DFT results

| compound | case | functional | remark | result |
|---|---|---|---|---|
| Co(0001): cyclo[CH2CH2CH2CH2CH2CH2]* → cyclo[CH2CH2CH2CH2CH2CH]* + H* | - | harmonic transition-state theory on optB88-vdW//rev-vdW-DF2 | the same calculation in rev-vdW-DF2 missed its lab check on barriers | log10 k_fwd (s⁻¹) at 200 °C 3.6; log10 k_fwd (s⁻¹) at 300 °C 5.1; log10 k_fwd (s⁻¹) at 400 °C 6.2; log10 of the reverse rate constant in s⁻¹ at 300 °C, per site at unit coverages 8.5; log10 of the reactive sticking coefficient at 300 °C -4.1 |
| reaction Al(CH3)* → Al* + CH3* on Al-terminated Al3Ta(110) | - | harmonic transition-state theory on rev-vdW-DF2 | this method missed its lab check on barriers | log10 k_fwd (s⁻¹) at 200 °C 6.1; log10 k_fwd (s⁻¹) at 300 °C 7.0; log10 k_fwd (s⁻¹) at 400 °C 7.7; log10 of the reverse rate constant in s⁻¹ at 300 °C, per site at unit coverages 6.6 |
| the reaction SiClI* → SiCl* + I* on Si-terminated ZrSi2(021) (axes c < a < b) | - | harmonic transition-state theory on optB88-vdW//rev-vdW-DF2 | the same calculation in rev-vdW-DF2 missed its lab check on barriers | log10 k_fwd (s⁻¹) at 200 °C 10.7; log10 k_fwd (s⁻¹) at 300 °C 11.1; log10 k_fwd (s⁻¹) at 400 °C 11.3; log10 of the reverse rate constant in s⁻¹ at 300 °C, per site at unit coverages 2.8 |
| reaction Cu(CH3)* → Cu* + CH3* on Al-terminated θ-CuAl2(001) | - | harmonic transition-state theory on RPBE//rev-vdW-DF2 | the saddle has no imaginary mode on a rigid slab | log10 k_fwd (s⁻¹) at 200 °C 6.3; log10 k_fwd (s⁻¹) at 300 °C 7.2; log10 k_fwd (s⁻¹) at 400 °C 7.8 |
| AlH2* → AlH* + H* on W(110) | - | harmonic transition-state theory on rev-vdW-DF2 | this method missed its lab check on barriers | log10 k_fwd (s⁻¹) at 200 °C 12.6; log10 k_fwd (s⁻¹) at 300 °C 12.7; log10 k_fwd (s⁻¹) at 400 °C 12.8; log10 of the reverse rate constant in s⁻¹ at 300 °C, per site at unit coverages 11.3 |
| SiHCl3_ads → SiHCl2_ads + Cl_ads on silicon-terminated TaSi2(10-12) | - | harmonic transition-state theory on RPBE//rev-vdW-DF2 | a lower path, on which other bonds change too, may exist; the reactant is unbound in this method, so this means little | log10 k_fwd (s⁻¹) at 200 °C 5.4; log10 k_fwd (s⁻¹) at 300 °C 6.5; log10 k_fwd (s⁻¹) at 400 °C 7.3 |
| reaction step from RuOF4* and BH2* to RuOF3* and BH2F* on the Ru(0001) facet | - | harmonic transition-state theory on r2SCAN+rVV10//rev-vdW-DF2 | the same calculation in rev-vdW-DF2 missed its lab check on barriers | log₁₀(k_1/s⁻¹), forward step, per site with θ = 1 for each adsorbed reactant, T = 200 °C 5.2; log₁₀(k_1/s⁻¹), forward step, per site with θ = 1 for each adsorbed reactant, T = 300 °C 6.7; log₁₀(k_1/s⁻¹), forward step, per site with θ = 1 for each adsorbed reactant, T = 400 °C 7.7 |
| reaction Ni(CH2CHCH2)(Cp)* → Ni(CH2CHCH2)* + (Cp)* on Ni/Si-terminated NiSi(111) | - | harmonic transition-state theory on optB88-vdW//rev-vdW-DF2 | the same calculation in rev-vdW-DF2 missed its lab check on barriers; DFT didn't follow the whole path | log10 k_fwd (s⁻¹) at 200 °C 9.0; log10 k_fwd (s⁻¹) at 300 °C 9.7; log10 k_fwd (s⁻¹) at 400 °C 10.2; log10 of the reverse rate constant in s⁻¹ at 300 °C, per site at unit coverages -8.7; log10 of the reactive sticking coefficient at 300 °C 0.0 |
| the reaction Mo(NH3)Cl2* → Mo(HCl)(NH2)Cl* on Mo/N-terminated β-Mo2N(001) | - | harmonic transition-state theory on optB88-vdW//rev-vdW-DF2 | the same calculation in rev-vdW-DF2 missed its lab check on barriers | log10 k_fwd (s⁻¹) at 200 °C -4.0; log10 k_fwd (s⁻¹) at 300 °C -1.1; log10 k_fwd (s⁻¹) at 400 °C 1.0; log10(k_−1/s⁻¹), reverse step, T = 300 °C 9.5 |
| scission of surface-bound CCO into surface-bound CO and a carbon adatom on Rh(111) | - | harmonic transition-state theory on optB88-vdW//rev-vdW-DF2 | the same calculation in rev-vdW-DF2 missed its lab check on barriers | log10 k_fwd (s⁻¹) at 200 °C 6.9; log10 k_fwd (s⁻¹) at 300 °C 7.9; log10 k_fwd (s⁻¹) at 400 °C 8.6; log10 of the reverse rate constant in s⁻¹ at 300 °C, per site at unit coverages 2.2 |
| COOH_ads → CO2_ads + H_ads on silicon-terminated Mo3Si(110) | - | harmonic transition-state theory on r2SCAN+rVV10//rev-vdW-DF2 | the same calculation in rev-vdW-DF2 missed its lab check on barriers | log10 k_fwd (s⁻¹) at 200 °C 4.6; log10 k_fwd (s⁻¹) at 300 °C 6.0; log10 k_fwd (s⁻¹) at 400 °C 7.0; log10 of the reverse rate constant in s⁻¹ at 300 °C, per site at unit coverages 6.0 |
| reaction H2* → 2 H* on Al-terminated γ-TiAl(110) | - | harmonic transition-state theory on rev-vdW-DF2 | this method missed its lab check on barriers; a lower path, on which other bonds change too, may exist | log10 k_fwd (s⁻¹) at 200 °C 1.4; log10 k_fwd (s⁻¹) at 300 °C 2.8; log10 k_fwd (s⁻¹) at 400 °C 3.8; log10 of the reverse rate constant in s⁻¹ at 300 °C, per site at unit coverages -3.4; log10 of the reactive sticking coefficient at 300 °C -8.8 |
| reaction PtF6* + Si* → PtF5* + SiF* on Si-terminated PtSi(011) (axes b < a < c) | - | harmonic transition-state theory on r2SCAN+rVV10//rev-vdW-DF2 | the same calculation in rev-vdW-DF2 missed its lab check on barriers; the surface itself rearranges; DFT didn't follow the whole path | log₁₀(k_1/s⁻¹), forward step, per site with θ = 1 for each adsorbed reactant, T = 200 °C 2.5; log₁₀(k_1/s⁻¹), forward step, per site with θ = 1 for each adsorbed reactant, T = 300 °C 4.2; log₁₀(k_1/s⁻¹), forward step, per site with θ = 1 for each adsorbed reactant, T = 400 °C 5.4; log10 of the reverse rate constant in s⁻¹ at 300 °C, per site at unit coverages -15.1 |
| the reaction H2* + Br* → HBr* + H* on Mo(110) precovered with 3.6 Br per nm² | 1.12 nm² cell | harmonic transition-state theory on rev-vdW-DF2 | this method missed its lab check on clean surfaces' barriers; no saddle was found on the path | log₁₀(k_1/s⁻¹), forward step, per site with θ = 1 for each adsorbed reactant, T = 200 °C -5.9; log₁₀(k_1/s⁻¹), forward step, per site with θ = 1 for each adsorbed reactant, T = 300 °C -2.5; log₁₀(k_1/s⁻¹), forward step, per site with θ = 1 for each adsorbed reactant, T = 400 °C 0.0; log10 of the reverse rate constant in s⁻¹ at 300 °C, per site at unit coverages 8.9 |
| the reaction MoO2Br2* + SiCl3* → MoO2Br* + SiBrCl3* on Si-terminated hexagonal MoSi2(10-11) | - | harmonic transition-state theory on r2SCAN+rVV10//rev-vdW-DF2 | the same calculation in rev-vdW-DF2 missed its lab check on barriers; the surface itself rearranges; a lower path, on which other bonds change too, may exist; further bonds break past the saddle | log₁₀(k_1/s⁻¹), forward step, per site with θ = 1 for each adsorbed reactant, T = 200 °C 1.2; log₁₀(k_1/s⁻¹), forward step, per site with θ = 1 for each adsorbed reactant, T = 300 °C 3.2; log₁₀(k_1/s⁻¹), forward step, per site with θ = 1 for each adsorbed reactant, T = 400 °C 4.6; log10 of the reverse rate constant in s⁻¹ at 300 °C, per site at unit coverages 6.9 |
| the reaction Ti(NH2)Br2* → TiBr2* + NH2* on N/Ti-terminated TiN(100) | - | harmonic transition-state theory on r2SCAN+rVV10//rev-vdW-DF2 | the same calculation in rev-vdW-DF2 missed its lab check on barriers | log10 k_fwd (s⁻¹) at 200 °C -0.6; log10 k_fwd (s⁻¹) at 300 °C 1.7; log10 k_fwd (s⁻¹) at 400 °C 3.3; log10 of the reverse rate constant in s⁻¹ at 300 °C, per site at unit coverages 10.7 |